First-principles data

LiNi4Co4Ga3O16 (space group P-4m2), (001) surface by r2SCAN -> ΔE_OH* (r2SCAN) 0.42 eV
orthorhombic PtIrO4(010) (space group #65), slab: large by r2SCAN -> ΔE_OH* (r2SCAN) 0.20 eV, ΔE_OOH* (r2SCAN) 3.29 eV, OH adsorption energy minus OOH adsorption energy with the r2SCAN meta-GGA functional -3.09 eV
cubic Os4TlSb12(100) (space group #204), slab: large by r2SCAN -> ΔE_OH* (r2SCAN) -0.15 eV, ΔE_OOH* (r2SCAN) 3.18 eV, OH adsorption energy minus OOH adsorption energy with the r2SCAN meta-GGA functional -3.33 eV
trigonal CsPd6Ir3Te18(0001) (space group #162), slab: large by r2SCAN -> ΔE_OH* (r2SCAN) 0.43 eV, ΔE_OOH* (r2SCAN) 3.54 eV, OH adsorption energy minus OOH adsorption energy with the r2SCAN meta-GGA functional -3.11 eV
orthorhombic Tm2GeO5(210) (space group #62) by r2SCAN -> ΔE_OH* (r2SCAN) 1.25 eV
monoclinic PdRuSbTe3(001) (space group #4), slab: large by r2SCAN -> ΔE_OH* (r2SCAN) 0.77 eV, ΔE_OOH* (r2SCAN) 3.90 eV, OH adsorption energy minus OOH adsorption energy with the r2SCAN meta-GGA functional -3.13 eV
tetragonal Ca3LaFe8As8(001) (space group #123), slab: large by r2SCAN -> ΔE_OH* (r2SCAN) -1.20 eV, ΔE_H2O* (r2SCAN) -0.86 eV, OH adsorption energy minus H2O adsorption energy with the r2SCAN meta-GGA functional -0.33 eV
Sc2Mg3Sn3 (space group P63/mcm), (10-12) surface, slab: large by r2SCAN -> ΔE_OH* (r2SCAN) -2.07 eV
orthorhombic MnFe6Co4Al(001) (space group #25), slab: large by r2SCAN -> ΔE_OH* (r2SCAN) -1.23 eV
rhombohedral Ni5Pt3(0001) (space group #166) by r2SCAN -> ΔE_OH* (r2SCAN) 0.73 eV, ΔE_H2O* (r2SCAN) -0.52 eV, OH adsorption energy minus H2O adsorption energy with the r2SCAN meta-GGA functional 1.25 eV